DFT results

* (001)-oriented ordered PbS₀.₂₅Se₀.₇₅ surface [P2₁/m], film thickness 12.1 Å: DFT (r2SCAN) computed E_gap 1.4 eV
* CuCr₄Te₈ [F4̄3m]: DFT (r2SCAN) crystal density 6.282 g/cm^3, average distance from each atom to its closest neighbor 2.634 Å, unit-cell edge length a 11.10 Å, mean nearest-neighbour (NN) distance of chromium for a coordination number of 6 2.724 Å
* Sc3Ru2Au [P4/mmm]: DFT-PBEsol softest optical mode frequency at q = 0 (negative if unstable) 80.57 cm-1
* Au₂CaSr₂ [P4/mbm], neutral Au vacancy (V(Au)), supercell of 40 atoms: r2SCAN+SOC DOS within ~0.4 eV of EF 0.594 states/eV per atom
* Al₄Ga₂N₅As [Cm], neutral N vacancy (V(N)) (site 3 of 5), supercell of 24 atoms: DFT (r2SCAN) mean outward displacement of first-shell atoms from the defect site -0.081 Å, greatest distance moved by any host atom 0.429 Å
* ScPoBr [Pmmn]: BEEF-vdW shear modulus (VRH average) 8.59 GPa, VRH Young's modulus 22.09 GPa, ν (Hill average) 0.285
* VTi₂HfO₈ [Cm], neutral O vacancy (Vac(O)) (site 3 of 8), supercell of 36 atoms: DFT (r2SCAN) M_tot per cell 5 Bohr magnetons, largest atomic spin magnetic moment 1.368 Bohr magnetons
* AgCu4Zn5 [P4/mmm], (110) surface, 4.0 Å film: DFT-PBEsol (remark: doubtful) DOS within ~0.2 eV of EF 0.337 states/eV per atom
* HfSrO₃ [R3̄c], Sb on the Hf site (Sb(Hf)), 1 out of 6: r2SCAN+D3(BJ) (remark: doubtful: it includes the strain energy of another functional's geometry) ΔE_sub 8.2 eV
* (112̄0)-oriented ordered In₀.₅Al₀.₅P₀.₂₅As₀.₇₅ surface [P3m1], film thickness 10.3 Å: DFT-PBEsol computed direct band gap 1.276 eV
* CuCo₃ [P6̄m2], Al on the Co site (Al(Co)) (site 2 of 4), Al doping level: 16.7%: hybrid DFT (HSE06) (remark: doubtful: the cells may be in different spin or electronic states, so their differences needn't come from the stated change) DOS within ~0.4 eV of EF 0.300 states/eV per atom, spin polarization near EF -20.53 %, M_tot per cell 9.441 Bohr magnetons, largest atomic spin magnetic moment 2.182 Bohr magnetons
* Ga₄PdSc [P2₁/m], Ge on the Ga site (Ge(Ga)) (5-fold site), 1 out of 16: DFT-PBEsol DOS within ~0.4 eV of EF 0.326 states/eV per atom
* LiCN₄H₂O, Si on the C site (Si(C)) in a sheet, 1 out of 4: DFT (r2SCAN) (remark: doubtful) electron affinity χ 1.9 eV
* NpOSe [P4/nmm], neutral Se vacancy (V(Se)), relative to the pure elements, supercell of 24 atoms: MACE-MPA-0 (machine-learned potential) ΔEf 1.5 eV
* Pd₆HfSc [P4/mmm], Au on the Pd site (Au(Pd)) (next to 4 Hf and 8 Pd), 1 out of 24: r2SCAN+rVV10 (remark: doubtful: the average over energy may be far from the value at the Fermi level itself, and can even change the other way) DOS within ~0.4 eV of EF 0.194 states/eV per atom
* Ga₂ZnSiAs₄ [I4̄2m], In on the Ga site (In(Ga)), 1 out of 10: DFT (r2SCAN) computed largest Eg near the Fermi energy 1.240 eV, computed gap between the highest occupied and lowest unoccupied levels 1.240 eV
* LaY4Se5 [R-3m], neutral Se vacancy (site 3 of 3), 30-atom cell: DFT-PBEsol DOS within ~0.4 eV of EF 0.518 states/eV per atom
* (001)-oriented La₅SiTe₄ surface [I4/m], film thickness 12.7 Å: DFT (r2SCAN) surface energy 0.5 J m-2
* (101̄0)-oriented PtV₃Zr₂ surface [P6₃/mmc], film thickness 4.4 Å: hybrid DFT (HSE06) DOS within ~0.2 eV of EF 0.912 states/eV per atom
* Mg2Rh3Ge2 [R-3m], neutral Ge-on-Rh antisite (14-fold site), 28-atom cell, from the pure elements: hybrid DFT (HSE06) (remark: doubtful: it includes the strain energy of another functional's geometry) ΔEf 2.1 eV
* PdK₂F₃Cl [Amm2], neutral Pd vacancy (V(Pd)), supercell of 28 atoms: DFT-PBEsol M_tot per cell 0.000 Bohr magnetons, largest atomic spin magnetic moment 0.496 Bohr magnetons
* ordered Ta₃Te₀.₅S₁.₅ [Amm2]: r2SCAN+D3(BJ) V/N 19 Å3/atom
* Hf₂SiAsTe₂ [P4̄m2]: rVV10 incompressibility 48 GPa
* rhombohedral Sb₂Te₃: r2SCAN+rVV10 unit-cell edge length a 4.283 Å, cell parameter along the c axis 30.97 Å [lab value: a = 4.25, c = 30.4 Å (tellurantimony, tellurobismuthite type)]